1. amorphous SiO2 with 4.1 OH per nm², reaction O-H* + Ru(EtCp)2 → O-Ru(EtCp)* + EtCpH (Ru(EtCp)2 = bis(ethylcyclopentadienyl)ruthenium) at a full inhibitor layer of butyltrihydroxysilane (bound by Si(nBu)(OH)3 + H* → SiC4H11O2* + H2O; 2.8 per nm²), less one molecule per cell,, 1.45 nm² cell, gas at 10 Pa: transition-state theory on optB88-vdW//r2SCAN+rVV10 (remark: not checked against measurements; one patch of a glass that a learned potential made; the separated products may be too high; the slab has a lower form; with estimated vibrations) Arrhenius activation energy of desorption of the gaseous product (250 °C) 1.21 eV, log10 of the rate constant of desorption of the gaseous product in s⁻¹ (250 °C) 6.0